amorphous SiO2 with 4.1 OH per nm², reaction O-H* + MoO2Cl2 → O-MoO2Cl* + HCl at a full inhibitor layer of dichlorodimethylsilane (bound by SiMe2Cl2 + H* → SiC2H6Cl* + HCl; 2.8 per nm²), 1.45 nm² cell, gas at 10 Pa by transition-state theory on ωB97M-V//r²SCAN+rVV10 (remark: not checked against measurements; one patch of a glass that a learned potential made; the slab has a lower form; with estimated vibrations) => log10 of the site-normalised net rate (s⁻¹) at 250 °C, parallel reactions not considered -5.1, log10 of the site-normalised net rate (s⁻¹) at 400 °C, parallel reactions not considered -4.1, log10 of the site-normalised net rate (s⁻¹) at 550 °C, parallel reactions not considered -3.5
low-density amorphous InGaZnO4 (5.24 g/cm³), O atom (neighbours Ga at 1.82 Å (which has 4 O), Ga at 1.85 Å (4 O), Ga at 2.01 Å (4 O); 2.6 Å from the defect) at interstitial H (charge -1; as H on metal; nearest metals Ga at 1.6 Å, In at 2.7 Å, Ga at 2.7 Å, Ga at 2.9 Å and Zn at 2.9 Å) by r²SCAN (remark: not checked against measurements; a learned potential made the glass; usually not the lowest form at this charge; without the cell's charged background, about 0.2 eV higher per unit of positive charge; with the core hole its sign may differ) => O 1s XPS binding energy shift (initial-state approximation) referenced to the mean of all O sites in the defect-free film 0.10 eV, initial-state contribution to the O 1s binding energy shift, referenced to the same atom with no defect present -0.53 eV
bare Cu(111) versus amorphous SiO2 with 4.1 OH per nm², initial uptake of pentakis(dimethylamido)tantalum after the inhibitor bis(dimethylamino)dimethylsilane (100 Pa; a full layer wherever it stays), precursor at 10 Pa by transition-state theory on r²SCAN+rVV10 (no better than guessing on published processes) (remark: this method missed its lab check on sticking probabilities; first steps on ideal surfaces, not a film's selectivity; one patch of a glass that a learned potential made; the slab has a lower form; this approach missed its lab check on selectivity; uptake on Cu(111) may be too high; uptake on SiO2 may be too high) => log10 of the uptake selectivity for Cu(111) over SiO2 (ratio of rates) at 150 °C 16.0, log10 of the uptake selectivity for Cu(111) over SiO2 (ratio of rates) at 250 °C 14.8, log10 of the uptake selectivity for Cu(111) over SiO2 (ratio of rates) at 350 °C 13.8
ZrSi2 (space group Cmcm, no. 63), (0 2 1) facet, outer planes as cut: Si/Si/Si/Si at depths of 0.0/0.4/1.3/1.6 Å, axes: 3.7 × 14.8 × 3.7 Å by RPBE//rev-vdW-DF2 (remark: not checked against measurements; the surface reconstructs far from this termination) => surface energy per unit area (at mid-range chemical potentials) 1.7 J/m²